Calculated properties

HSE06-D3(BJ)//r2SCAN+rVV10 run on α-cristobalite SiO₂(101) with 4.9 NH₂ per nm², etch step (*O)2SiF2 + HF(g) → (*O)SiF3 + *OH (HF breaking the Si-O back bond; once the site has reacted with 1 HF), 1.63 nm² cell (remark: r2SCAN+rVV10 missed its lab check on barriers; the surface is metastable, as it has a lower form) finished: E_act (adsorbed reactants → TS) = 1.44 eV, transition-state energy relative to the separated reactants = 0.87 eV, energy barrier for the reverse reaction = 0.95 eV
HSE06-D3(BJ)//r2SCAN+rVV10 with a ωB97M-V cluster correction run on Si(100)-(2×1) with a monolayer of hydrogen (one H on every dimerized Si), reaction Si-H* + ZrI4 → Si-ZrI3* + HI (ligand exchange on a hydrogen-ended surface), 1.18 nm² cell (remark: not checked against measurements) finished: E_act (adsorbed reactants → TS) = 1.91 eV, transition-state energy relative to the separated reactants = 1.19 eV, reverse barrier height measured from the adsorbed product state = 0.30 eV, overall barrier Eb (biggest climb from any state to a downstream state, up to and including desorption) = 1.91 eV